Simulation summary

Rh7Pt2 (space group P-31m) by r2SCAN → absorption cross section per particle volume (C_abs/V) for a small sphere immersed in water, 400 to 700 nm 6.8 μm²/μm³, absorption cross section per particle volume (C_abs/V) for a small sphere immersed in water, 700 to 1350 nm 1.4 μm²/μm³
Ca3Pt8Sb (space group R3m) by r2SCAN → absorption cross section per particle volume (C_abs/V) for a small sphere immersed in water, 400 to 700 nm 15 μm²/μm³, absorption cross section per particle volume (C_abs/V) for a small sphere immersed in water, 700 to 1350 nm 5.5 μm²/μm³
BaPd12Ge6 (space group R-3m) by r2SCAN → absorption cross section per particle volume (C_abs/V) for a small sphere immersed in water, 400 to 700 nm 21 μm²/μm³, absorption cross section per particle volume (C_abs/V) for a small sphere immersed in water, 700 to 1350 nm 7.0 μm²/μm³
Nb2V3W (space group R-3m) by r2SCAN → absorption cross section per particle volume (C_abs/V) for a small sphere immersed in water, 400 to 700 nm 9.6 μm²/μm³, absorption cross section per particle volume (C_abs/V) for a small sphere immersed in water, 700 to 1350 nm 2.8 μm²/μm³
ErSi (space group Cmcm) by r2SCAN → absorption cross section per particle volume (C_abs/V) for a small sphere immersed in water, 400 to 700 nm 12 μm²/μm³, absorption cross section per particle volume (C_abs/V) for a small sphere immersed in water, 700 to 1350 nm 7.4 μm²/μm³
V3Mo2Fe (space group P4/mmm) by r2SCAN → absorption cross section per particle volume (C_abs/V) for a small sphere immersed in water, 400 to 700 nm 10 μm²/μm³, absorption cross section per particle volume (C_abs/V) for a small sphere immersed in water, 700 to 1350 nm 3.4 μm²/μm³
CaLa4Zn5 (space group P4/mmm) by r2SCAN → absorption cross section per particle volume (C_abs/V) for a small sphere immersed in water, 400 to 700 nm 22 μm²/μm³, absorption cross section per particle volume (C_abs/V) for a small sphere immersed in water, 700 to 1350 nm 5.1 μm²/μm³
Hf4C3 (space group R-3m) by r2SCAN → absorption cross section per particle volume (C_abs/V) for a small sphere immersed in water, 400 to 700 nm 15 μm²/μm³, absorption cross section per particle volume (C_abs/V) for a small sphere immersed in water, 700 to 1350 nm 6.5 μm²/μm³
Mg4Ir2AlSi (space group P-6m2) by r2SCAN → absorption cross section per particle volume (C_abs/V) for a small sphere immersed in water, 400 to 700 nm 14 μm²/μm³, absorption cross section per particle volume (C_abs/V) for a small sphere immersed in water, 700 to 1350 nm 5.8 μm²/μm³
Zr8C5N3 (space group R-3m) by r2SCAN → absorption cross section per particle volume (C_abs/V) for a small sphere immersed in water, 400 to 700 nm 14 μm²/μm³, absorption cross section per particle volume (C_abs/V) for a small sphere immersed in water, 700 to 1350 nm 17 μm²/μm³
VFeNiPt (space group I-4m2) by r2SCAN → absorption cross section per particle volume (C_abs/V) for a small sphere immersed in water, 400 to 700 nm 9.0 μm²/μm³, absorption cross section per particle volume (C_abs/V) for a small sphere immersed in water, 700 to 1350 nm 3.2 μm²/μm³
Ca3Mg3In2Ga (space group P-62m) by r2SCAN → absorption cross section per particle volume (C_abs/V) for a small sphere immersed in water, 400 to 700 nm 19 μm²/μm³, absorption cross section per particle volume (C_abs/V) for a small sphere immersed in water, 700 to 1350 nm 4.7 μm²/μm³
ScPd2Si2 (space group P4/nmm) by r2SCAN → absorption cross section per particle volume (C_abs/V) for a small sphere immersed in water, 400 to 700 nm 17 μm²/μm³, absorption cross section per particle volume (C_abs/V) for a small sphere immersed in water, 700 to 1350 nm 7.8 μm²/μm³
Sc5HfRh6 (space group Cmmm) by r2SCAN → absorption cross section per particle volume (C_abs/V) for a small sphere immersed in water, 400 to 700 nm 21 μm²/μm³, absorption cross section per particle volume (C_abs/V) for a small sphere immersed in water, 700 to 1350 nm 6.6 μm²/μm³
Sc8C2N3 (space group C2/m) by r2SCAN → absorption cross section per particle volume (C_abs/V) for a small sphere immersed in water, 400 to 700 nm 17 μm²/μm³, absorption cross section per particle volume (C_abs/V) for a small sphere immersed in water, 700 to 1350 nm 7.2 μm²/μm³
Ba6UO8 (space group Fm-3m) by r2SCAN+U → absorption cross section per particle volume (C_abs/V) for a small sphere immersed in water, 400 to 700 nm 3.9 μm²/μm³, absorption cross section per particle volume (C_abs/V) for a small sphere immersed in water, 700 to 1350 nm 6.1 μm²/μm³